First-principles data

The reaction [C2H3O2]* + HfCpCl3 → Cl* + [C2H3O2]Hf(C5H5)Cl2* (HfCpCl3 = trichloro(cyclopentadienyl)hafnium) at a full inhibitor layer of acetic acid (bound by AcOH → C2H3O2* + ½ H2; 7.6 per nm²), less one molecule per cell, on bare Ru(0001) (1.57 nm² cell, gas at 10 Pa) was studied in transition-state theory on r2SCAN+rVV10 (remark: not checked against measurements; with estimated vibrations), where its activation energy for reaction out of the adsorbed state from the Arrhenius equation at 250 °C equals 0.73 eV, its base-10 logarithm of the Arrhenius A factor for reaction from the adsorbed precursor state in s⁻¹ at 250 °C equals 11.8, its log10 of the rate constant from the adsorbed state in s⁻¹ at 250 °C equals 4.7, its log10 of the reverse rate constant in s⁻¹ at 250 °C equals -4.1 and its log10 of the fraction of impinging molecules that react at 250 °C equals -9.9.
the gas-phase reaction ZrCl3I → ZrCl2I + Cl was studied in a collision-limit estimate on r2SCAN-D4//PBE0-D3(BJ) (remark: not checked against measurements), where its upper bound on log10(k∞/s⁻¹) at 200 °C equals -35.7, its upper bound on log10(k∞/s⁻¹) at 300 °C equals -26.5 and its upper bound on log10(k∞/s⁻¹) at 400 °C equals -20.0.
the gas-phase reaction HF + cyclo[OSiH2OSiH2] → HOSiH2OSiH2F (second reactant: a molecular model of a siloxane ring of two Si; surface modeled: silica) was studied in transition-state theory with Eckart tunneling on PW6B95-D3(BJ)//ωB97X-D3(BJ) (remark: not checked against measurements), where its log10(k_∞/cm³ molecule⁻¹ s⁻¹) at 100 °C equals -16.3, its log10(k_∞/cm³ molecule⁻¹ s⁻¹) at 200 °C equals -15.6, its log10(k_∞/cm³ molecule⁻¹ s⁻¹) at 300 °C equals -15.0 and its log10(k_∞/cm³ molecule⁻¹ s⁻¹) at 400 °C equals -14.6.
the Al adatom on Al-terminated L10 TiAl(100) (ideal surface with the energetically preferred termination) was studied in RPBE (remark: the same calculation in r2SCAN missed its lab check on pure metals' adatoms; uses lower magnetic states in which it wasn't relaxed), where its migration energy along [010] equals 0.19 eV, its Arrhenius activation energy for diffusion (formation + migration) in direction [010], stoichiometric material at 300 °C equals 1.04 eV, its E_m⊥, migration barrier perpendicular to the [010] direction equals 0.40 eV and its activation energy for diffusion perpendicular to [010] (formation + migration), stoichiometric crystal at 300 °C equals 1.26 eV.
The v(N)–H(i) center in sinoite (disilicon dinitride oxide) (charge -1, spin 1/2, about C1 symmetry, nucleus: N with 3 Si at 1.71 to 1.78 Å, 3.21 Å from the atom with the most spin) was studied in PBEsol on HSE06 geometries (remark: this charge is never the stable one), where its isotropic ¹⁴N hfcc equals 30.1 MHz, its axial part b of the ¹⁴N hyperfine interaction (A∥ = a_iso + 2b) equals 2.13 MHz, its ¹⁴N quadrupole coupling constant e²qQ/h equals -2.05 MHz and its spin density integrated over the atom's Voronoi cell equals 0.056 electrons.
Within RPBE, SiH4 adsorbed on bare Co(0001) (coverage 1.19 per nm², reacted: split into SiH3 (on Co) and H (on Co), 1 Si-H bond opened) is found to have a shortest bond from adsorbate Si to surface Co of 2.26 Å.
the gas-phase ion-pair formation e⁻ + AlH2(hmds) → AlH(hmds)⁺ (rearranged) + H⁻ + e⁻ (hmds: bis(trimethylsilyl)amido) was studied in ωB97M-V//ωB97X-D3(BJ) (remark: not checked against measurements), where its thermochemical onset at 0 K equals 8.39 eV.
the gas-phase reaction TiBr(NMe2)3 → TiBr(NMe2)2 + NMe2 was studied in r2SCAN-D4//PBE0-D3(BJ) (remark: not checked against measurements), where its bond-breaking enthalpy at 298 K equals 330.3 kJ mol⁻¹.
N(i) in wurtzite zinc monoxide (charge +1, spin 1, about Cs symmetry, nucleus: N with 1 O at 1.25 Å and 2 Zn at 2.07 Å, part of the defect and with the most spin) was studied in r2SCAN on HSE06 geometries, where its ¹⁴N quadrupole coupling constant e²qQ/h equals 2.13 MHz and its spin density integrated over the atom's Voronoi cell equals 1.121 electrons.
Within one-shot HSE06 on r2SCAN+rVV10 orbitals and geometries, an unsupported 8-cation-layer (001) slab cleaved from ferroelectric o-ZrO2 (Pca21) (polar along c, 2 O removed from each face per 27 Å² cell and 2 F added per O removed, polarity labels refer to the as-cut slab) (remark: not checked against measurements; the film left that phase as it relaxed, and what it became depends on the search; the k-mesh can miss a band edge) is found to have an IP of the P+ surface of 8.63 eV, an ionization energy of the negative polar surface of 8.62 eV, an E_ea (positively polarised face) of 3.00 eV, an E_ea (negatively polarised face) of 2.99 eV and a calculated band gap E_g (counting any surface states) of 5.63 eV.
Within HSE, Cd(Ge) in alpha-germanium(II) telluride (each chemical potential set to the energy per atom of the pure element) (remark: not checked against measurements) is found to have a formation energy with the Fermi level at midgap of -0.55 eV, a defect charge state q (E_F at midgap) of 0.00 e and an energy of formation for net charge 0 with the electron chemical potential at the VBM of -0.55 eV.
Y_Hf–V_O complex at the 180° (100) domain wall in orthorhombic Pca2_1 Hf0.5Zr0.5O2 (tetragonal mode changes sign, polar-layer registry maintained, [001] cation ordering in alternating layers, defect charge +1, coordinates (0, 0, 0) and (-0.25, -0.25, -0.25) referred to the paraelectric parent cell, 3-fold coordinated oxygen position, one complex in 51 Å² of wall) was studied in HSE06 on r2SCAN+rVV10 geometries (remark: not checked against measurements; uncorrected for its images' field, which can attract the wall; the defect changes its form as the wall passes), where its defect energy offset between the two domains, magnitude equals 0.764 eV.
The reaction [C4H4N]* + MoO2Cl2 → Cl* + [C4H4N]MoO2Cl at a full inhibitor layer of pyrrole (bound by pyrrole + OH* → C4H4N* + H2O; 2.7 per nm²), less one molecule per cell, on OH-terminated amorphous Al2O3 (7.2 OH nm⁻²) (1.11 nm² periodic slab, gas held at 10 Pa) was studied in transition-state theory on r2SCAN+rVV10 (remark: not checked against measurements; from a constrained structure, not a true saddle; one patch of a glass that a learned potential made; the slab has a lower form; with estimated vibrations), where its base-10 logarithm of the Arrhenius A factor for reaction from the adsorbed precursor state in s⁻¹ at 400 °C equals 13.2 and its log10 of the rate constant from the adsorbed state in s⁻¹ at 400 °C equals 3.7.
Within r2SCAN+rVV10, the reaction Si-O + H2O → Si-OH + H-O of one molecule with one Si-O bond in methyl-terminated OSG (SiCOH) with Me/Si = 1.0 (Si22C22O33H66 cell) (at the TS geometry for scission of a representative 1.63 Å bond in a 148° Si–O–Si linkage, attacked Si attached to 3 O and 1 C, leaving-group O to 2 Si) (remark: the glass is a bond-switching model) is found to have a Si–O distance for the scissile bond (attacked to departing atom) of 1.93 Å, a distance of the molecule's oxygen atom from the attacked silicon atom of 1.84 Å, a distance between the O of the molecule and the transferred H of 1.43 Å and a distance of the transferred hydrogen atom from the leaving oxygen atom of 1.06 Å.
Within r²SCAN, Al substituting for Ti in a stack of amorphous HfO2 sandwiched between TiN(001) electrodes, with 5.2 nm⁻² of excess O (d = 0.9 Å from the electrode's outermost plane, interface 1, 5 N + 1 O coordination, 8.6×10¹³ cm^-2) (remark: one site in one model; the defect moves or rebonds away from this site; includes another atom's leaving its site) is found to have an Al–O bond length, the shortest bond of the Al atom of 1.77 Å and a QTAIM atomic charge of Al of 2.54 e.
An F atom (bonded to Mo, and to Zn of the surface) of intact adsorbed MoF6 on InGaZnO4 (amorphous, bare surface) (adsorbate coverage of 0.86 per nm²) was studied in r2SCAN on r2SCAN+rVV10 geometries (remark: one small patch, and a learned potential made the glass; partly dissociated, with a bond stretched by over 18%; a bond of the surface opens), where its atoms-in-molecules (AIM) charge on F in the ground state equals -0.65 e, its atoms-in-molecules (AIM) charge on F with the core vacancy present and its charge counted equals 0.01 e and its increase in the adsorbate's Bader electron population with the core hole (an overestimate of the charge transfer) equals 0.22.